Computed values

Q: What does r2SCAN+rVV10 give for the (001) surface of tetragonal CsCeCuTe₄ (space group P4/nmm, no. 129)?
A: The surface energy is 0.44 J/m2.